[GGA-PBE] B2 HfCo, P = 12 GPa (remark: not the ground state; doubtful): density of states within about 0.2 eV of the Fermi level = 1.028 states/eV per atom, largest spin moment on one atom = 0.001 μB
[HSE06@PBE] SnSiO4 (F-43m): computed band gap = 4.7 eV
[PW91] W₂SSe₃, ultrathin sheet, +3% in-plane uniaxial strain perpendicular to the shortest lattice vector, other dimensions fixed: electron effective mass = 0.31 electron masses
[GGA-PBEsol] delafossite YCuO2 (R-3m), +1% uniaxial strain along [0001], other dimensions held: mean distance to the nearest neighbour = 1.932 Å, shortest distance from Cu to its first shell of neighbours = 1.817 Å, longest distance from Cu to its first shell of neighbours = 1.817 Å